Computed values

We ran ωB97M-V//PBE0-D3(BJ) on the gas-phase reaction AlMe2(Me-amd) → AlMe2 + Me-amd (Me-amd: N,N'-dimethylacetamidinato) (remark: not checked against measurements) and found that its enthalpy of bond dissociation at 298 K is 505.5 kJ mol⁻¹, its reaction Gibbs energy, ΔrG, at T = 298 K and p = 1 bar is 450 kJ mol⁻¹, its reaction Gibbs energy, ΔrG, at T = 500 K and p = 1 bar is 410 kJ mol⁻¹ and its reaction Gibbs energy, ΔrG, at T = 700 K and p = 1 bar is 371 kJ mol⁻¹. We ran PBE0-D3(BJ) on the gas-phase reaction Ti(NMe2)4(py) → Ti(NMe2)4 + pyridine (py: pyridine) (remark: not checked against measurements) and found that its enthalpy of bond dissociation at 298 K is 26.4 kJ mol⁻¹ and its ΔS_rxn at 298 K and 1 bar is 186 J/(mol K). When the gas-phase reaction TaCl4Br → TaCl3Br + Cl is calculated with PBE0-D3(BJ), the enthalpy of bond dissociation at 298 K is 349.9 kJ mol⁻¹ and the ΔS_rxn at 298 K and 1 bar is 150 J/(mol K). We ran r²SCAN-D4//PBE0-D3(BJ) on the gas-phase reaction WF2(OH)4 → WF(OH)4 + F and found that its enthalpy of bond dissociation at 298 K is 480.7 kJ mol⁻¹. We ran ωB97M-V//PBE0-D3(BJ) on the gas-phase reaction TiCpCl3 → TiCpCl2 + Cl and found that its enthalpy of bond dissociation at 298 K is 330.2 kJ mol⁻¹, its reaction Gibbs energy, ΔrG, at T = 298 K and p = 1 bar is 281 kJ mol⁻¹, its reaction Gibbs energy, ΔrG, at T = 500 K and p = 1 bar is 249 kJ mol⁻¹ and its reaction Gibbs energy, ΔrG, at T = 700 K and p = 1 bar is 216 kJ mol⁻¹. We ran ωB97M-V//PBE0-D3(BJ) on the gas-phase reaction SbCl2(NHtBu) → SbCl2 + NHtBu (remark: not checked against measurements) and found that its enthalpy of bond dissociation at 298 K is 262.5 kJ mol⁻¹, its reaction Gibbs energy, ΔrG, at T = 298 K and p = 1 bar is 206 kJ mol⁻¹, its reaction Gibbs energy, ΔrG, at T = 500 K and p = 1 bar is 166 kJ mol⁻¹ and its reaction Gibbs energy, ΔrG, at T = 700 K and p = 1 bar is 126 kJ mol⁻¹. We ran r²SCAN-D4//PBE0-D3(BJ) on the gas-phase reaction Rh(Me-amd)(CO)2 → Rh(CO)2 + Me-amd (Me-amd: N,N'-dimethylacetamidinato) (remark: not checked against measurements) and found that its enthalpy of bond dissociation at 298 K is 368.1 kJ mol⁻¹. We ran PBE0-D3(BJ) on the gas-phase reaction BH3(thf) → BH3 + THF (thf: tetrahydrofuran) (remark: this method missed its lab check) and found that its enthalpy of bond dissociation at 298 K is 92.3 kJ mol⁻¹ and its ΔS_rxn at 298 K and 1 bar is 148 J/(mol K). When the gas-phase reaction ZrCl3(NEt2) → ZrCl2(NEt2) + Cl is calculated with CCSD(T)//PBE0-D3(BJ) (remark: not checked against measurements), the enthalpy of bond dissociation at 298 K is 484.2 kJ mol⁻¹. When the gas-phase reaction YCl3(thf) → YCl3 + THF (thf: tetrahydrofuran) is calculated with ωB97M(2)//PBE0-D3(BJ) (remark: not checked against measurements), the enthalpy of bond dissociation at 298 K is 154.5 kJ mol⁻¹. We ran CCSD(T)//PBE0-D3(BJ) on the gas-phase reaction Zr(SiH3)Cl3 → ZrCl3 + SiH3 (remark: not checked against measurements) and found that its enthalpy of bond dissociation at 298 K is 229.0 kJ mol⁻¹. When the gas-phase reaction SiMe3(hmds) → SiMe3 + hmds (hmds: bis(trimethylsilyl)amido) is calculated with CCSD(T)//PBE0-D3(BJ) (remark: not checked against measurements), the enthalpy of bond dissociation at 298 K is 460.4 kJ mol⁻¹. When the gas-phase reaction La(OEt)3 → La(OEt)2 + OEt is calculated with r²SCAN-D4//PBE0-D3(BJ) (remark: not checked against measurements), the enthalpy of bond dissociation at 298 K is 422.1 kJ mol⁻¹. When the gas-phase reaction HfBr4 → HfBr3 + Br is calculated with CCSD(T)//PBE0-D3(BJ) (remark: not checked against measurements), the enthalpy of bond dissociation at 298 K is 436.4 kJ mol⁻¹. When the gas-phase reaction Ga(OAc)3 → Ga(OAc)2 + OAc is calculated with ωB97M-V//PBE0-D3(BJ) (remark: not checked against measurements), the enthalpy of bond dissociation at 298 K is 453.7 kJ mol⁻¹, the reaction Gibbs energy, ΔrG, at T = 298 K and p = 1 bar is 394 kJ mol⁻¹, the reaction Gibbs energy, ΔrG, at T = 500 K and p = 1 bar is 352 kJ mol⁻¹ and the reaction Gibbs energy, ΔrG, at T = 700 K and p = 1 bar is 311 kJ mol⁻¹. We ran r²SCAN-D4//PBE0-D3(BJ) on the gas-phase reaction BH(NMe2)2 → B(NMe2)2 + H (remark: not checked against measurements) and found that its enthalpy of bond dissociation at 298 K is 419.7 kJ mol⁻¹. We ran ωB97M(2)//PBE0-D3(BJ) on the gas-phase reaction ZnCl(NHEt) → ZnCl + NHEt (remark: not checked against measurements) and found that its enthalpy of bond dissociation at 298 K is 318.2 kJ mol⁻¹. When the gas-phase reaction MoO(OtBu)4 → MoO(OtBu)3 + OtBu is calculated with PBE0-D3(BJ) (remark: not checked against measurements), the enthalpy of bond dissociation at 298 K is 230.7 kJ mol⁻¹ and the ΔS_rxn at 298 K and 1 bar is 223 J/(mol K). We ran ωB97M-V//PBE0-D3(BJ) on the gas-phase reaction Co(CO)2(NO)(thf) → Co(CO)(NO)(thf) + CO (thf: tetrahydrofuran) (remark: this method missed its lab check; the functionals disagree widely; spin-contaminated) and found that its enthalpy of bond dissociation at 298 K is 91.5 kJ mol⁻¹, its reaction Gibbs energy, ΔrG, at T = 298 K and p = 1 bar is 47 kJ mol⁻¹, its reaction Gibbs energy, ΔrG, at T = 500 K and p = 1 bar is 16 kJ mol⁻¹ and its reaction Gibbs energy, ΔrG, at T = 700 K and p = 1 bar is -16 kJ mol⁻¹. We ran CCSD(T)//PBE0-D3(BJ) on the gas-phase reaction SnH3(OEt) → SnH2(OEt) + H and found that its enthalpy of bond dissociation at 298 K is 313.4 kJ mol⁻¹. When the gas-phase reaction PbH4 → PbH3 + H is calculated with PBE0-D3(BJ), the enthalpy of bond dissociation at 298 K is 269.4 kJ mol⁻¹ and the ΔS_rxn at 298 K and 1 bar is 126 J/(mol K). When the gas-phase reaction AlH2(hmds) → AlH2 + hmds (hmds: bis(trimethylsilyl)amido) is calculated with PBE0-D3(BJ) (remark: not checked against measurements), the enthalpy of bond dissociation at 298 K is 447.4 kJ mol⁻¹ and the ΔS_rxn at 298 K and 1 bar is 188 J/(mol K). We ran ωB97M-V//PBE0-D3(BJ) on the gas-phase reaction GeF2Cl2 → GeFCl2 + F and found that its enthalpy of bond dissociation at 298 K is 500.1 kJ mol⁻¹, its reaction Gibbs energy, ΔrG, at T = 298 K and p = 1 bar is 455 kJ mol⁻¹, its reaction Gibbs energy, ΔrG, at T = 500 K and p = 1 bar is 424 kJ mol⁻¹ and its reaction Gibbs energy, ΔrG, at T = 700 K and p = 1 bar is 393 kJ mol⁻¹. We ran CCSD(T)//PBE0-D3(BJ) on the gas-phase reaction MnCp(CO)2(SMe2) → MnCp(CO)(SMe2) + CO and found that its enthalpy of bond dissociation at 298 K is 195.7 kJ mol⁻¹.